Computed values

With PBEsol, we obtain for B_{As} in zincblende aluminum arsenide (charge-neutral, N↑ − N↓ = 2) (remark: its small supercell probably lowers the symmetry; rough, as its electronic state depends on the k-points) a B–Al interatomic distance (3 closest Al neighbours) of 2.11 Å and a distance between B and its 4th closest Al neighbour of 2.14 Å.